At the PBEsol on HSE06 geometries level, the mean line of the regular O atoms inside the amorphous SiO2 on the channel's upper face in a stack of Hf0.5Zr0.5O2 on Si(001) with an interfacial SiO2 layer (remark: one small model of the interface) shows a standard deviation of the initial-state O 1s core-level shift across atoms of 0.16 eV.
According to r2SCAN meta-GGA, the 96 O atoms in InGaZnO4 (amorphous, quench rate = 270 K/ps) (quenched, defect-free, sample ID 6) (remark: not checked against measurements; a learned potential made the glass) has a standard deviation of the initial-state O 1s core-level shift across atoms of 0.36 eV, a most negative initial-state O 1s XPS chemical shift from the mean binding energy of -0.98 eV and a highest initial-state O 1s core-level shift (CLS) with respect to the atoms' mean binding energy of 0.85 eV.